compound	symmetry	functional	result
LuAg5F8 (lutetium silver fluoride)	No. 82	r2SCAN	cell volume per atom 13.4 Å3/atom
intermetallic SrNi3Ir2	No. 63	r2SCAN	strontium 4d density of states at the Fermi energy per eV per strontium atom 0.16; nickel 3d density of states at the Fermi energy per eV per nickel atom 0.88; iridium 5d density of states at the Fermi energy per eV per iridium atom 1.08
intermetallic HfPdZnIn	No. 216	r2SCAN	minimum hafnium–palladium bond distance d_min 2.83 Å; minimum hafnium–zinc bond distance d_min 2.83 Å; minimum palladium–indium bond distance d_min 2.83 Å
Sc6SbSe2S3	No. 12	r2SCAN	imaginary part of the dielectric constant due to interband transitions at 3 eV 5.5; imaginary part of the dielectric constant due to interband transitions at 5 eV 6.3
BaRhAs (barium rhodium arsenide)	No. 198	r²SCAN+rVV10	barium 5d density of states at the Fermi energy per eV per barium atom 0.17; rhodium 4d density of states at the Fermi energy per eV per rhodium atom 0.31; arsenic 4s density of states at the Fermi energy per eV per arsenic atom 0.011; arsenic 4p density of states at the Fermi energy per eV per arsenic atom 0.23
intermetallic RhPd3Cu2	No. 123	r2SCAN	calculated energy gap 0.00 eV
intermetallic BaAuBi2	No. 63	r²SCAN+rVV10	average Bader charge of Ba 1.31 e; average Bader charge of Au -0.79 e; average Bader charge of Bi -0.26 e
Rb2Mo3As3 (rubidium molybdenum arsenide)	No. 187	r²SCAN+rVV10	arsenic 4p occupation number per atom 3.9; centroid of the occupied As 4p PDOS (EF = 0) -2.46 eV
intermetallic Sc5TiRu6	No. 71	r2SCAN	imaginary part of the dielectric constant due to interband transitions at 0.5 eV 29; imaginary part of the dielectric constant due to interband transitions at 0.75 eV 15; imaginary part of the dielectric constant due to interband transitions at 1 eV 5.7; imaginary part of the dielectric constant due to interband transitions at 1.25 eV 3.1; imaginary part of the dielectric constant due to interband transitions at 1.5 eV 6.2; imaginary part of the dielectric constant due to interband transitions at 2 eV 13
UOTe	No. 129	r2SCAN	bulk modulus B0 63 GPa
FeInZrS3 (iron indium zirconium sulfide)	No. 63	r2SCAN	calculated energy gap 0.00 eV
Zr8Co2IrCu	C222	r2SCAN	cell volume per atom 19.1 Å3/atom
intermetallic Ca4Ga3Sn	No. 25	r2SCAN	elastic stiffness C44 22.6 GPa; elastic stiffness C55 30.1 GPa; elastic stiffness C66 37.0 GPa
intermetallic ZrNiAl	No. 189	r2SCAN	imaginary part of the dielectric constant due to interband transitions at 3 eV 18; imaginary part of the dielectric constant due to interband transitions at 5 eV 7.8
Ti8CuAg3	P4/mmm	r2SCAN	titanium 3d density of states at the Fermi energy per eV per titanium atom 0.58; copper 3d density of states at the Fermi energy per eV per copper atom 0.072; silver 4d density of states at the Fermi energy per eV per silver atom 0.039
Sc3Ir2Zn	Cmmm	r2SCAN	imaginary part of the dielectric constant due to interband transitions at 3 eV 8.7; imaginary part of the dielectric constant due to interband transitions at 5 eV 14
TiSn(PO4)2	No. 11	r²SCAN+rVV10	elastic stiffness C46 1.6 GPa
Zr2Mn3Ge	P63/mmc	r2SCAN	avg. Bader vol. (Zr) 16.2 Å^3; avg. Bader vol. (Mn) 15.9 Å^3; avg. Bader vol. (Ge) 20.6 Å^3
CsTlPdBr4 (cesium thallium palladium bromide)	No. 47	r²SCAN+rVV10	distance to the convex hull 36 meV atom⁻¹; atomisation energy per atom 2.96 eV per atom; D_calc 4.89 g/cm3; formation energy per atom including spin-orbit coupling -1.006 eV per atom
ZnMn4S8 (zinc manganese sulfide)	No. 166	r2SCAN	magnetisation μ0M 0.21 T; spin polarization at the Fermi level 31 %
Sr2NiCu3Ge4 (strontium nickel copper germanide)	No. 115	r2SCAN	principal EFG component Vzz at the Sr site 1.22 ×10²¹ V/m²; EFG asymmetry (Sr) 0.44; magnitude of e²qQ/h at the Sr site 9.03 MHz; highest NQR transition frequency for Sr 1.48 MHz; principal EFG component Vzz at the Ni site 0.23 ×10²¹ V/m²; EFG asymmetry (Ni) 0.00
Tl2UI4Br2	No. 12	r²SCAN+U	average Bader charge of Tl 0.70 e; average Bader charge of U 2.10 e; average Bader charge of I -0.57 e; average Bader charge of Br -0.61 e
NiPdTe4 (nickel palladium telluride)	No. 10	r²SCAN+rVV10	reflectance at 450 nm 66 %; reflectance at 550 nm 72 %; reflectance at 633 nm 74 %; reflectance at 650 nm 74 %
Y8ZnTe4S3	No. 166	r²SCAN+rVV10	principal EFG component Vzz at the Zn site 1.08 ×10²¹ V/m²; EFG asymmetry (Zn) 0.00; magnitude of e²qQ/h at the Zn site 3.18 MHz; highest NQR transition frequency for Zn 0.954 MHz; principal EFG component Vzz at the S site 1.16 ×10²¹ V/m²; EFG asymmetry (S) 0.71
intermetallic La7Ru2Sn2	No. 44	r2SCAN	bulk resistivity times mean free path along the axis where the product is largest 58.2 ×10⁻¹⁶ Ω m²; current spin polarization 12 %
Sr3BiGaO6	P21/c	r2SCAN	conduction-band effective mass 0.99 mₑ
intermetallic Sc5Ni2Au	No. 140	r2SCAN	g(EF) 0.91 per eV per atom
NaSrBiCl6 (sodium strontium bismuth chloride)	No. 163	HSE06	calculated energy gap 5.13 eV
SrNiC2 (strontium nickel carbide)	No. 38	r2SCAN	principal EFG component Vzz at the Sr site -7.02 ×10²¹ V/m²; EFG asymmetry (Sr) 0.17; magnitude of e²qQ/h at the Sr site 51.7 MHz; highest NQR transition frequency for Sr 8.60 MHz; principal EFG component Vzz at the Ni site 12.0 ×10²¹ V/m²; EFG asymmetry (Ni) 0.10
Ba9Ca3La4Fe8O30	No. 1	r²SCAN+U	rigidity modulus 49.7 GPa; modulus of elasticity in tension 128 GPa; Poisson's ratio 0.29; D_calc 5.71 g/cm3; bulk modulus 98.5 GPa; universal elastic anisotropy index 0.11
Pd4Pt4Te (palladium platinum telluride)	No. 139	r2SCAN	avg. Bader vol. (Pd) 14.5 Å^3; avg. Bader vol. (Pt) 16.6 Å^3; avg. Bader vol. (Te) 17.0 Å^3
Rh4Cu5	I4/mmm	r2SCAN	colour parameter L* 87; redness (a*) -1; CIELAB b* 5; metric chroma C*ab 5